Calculated properties

[r2SCAN meta-GGA] AgCu2Al in #99: average volume per atom = 14 Å3/atom
[r2SCAN+SOC] AgCu8 in #148: density of states within about 0.2 eV of the Fermi energy = 0.288 states/eV per atom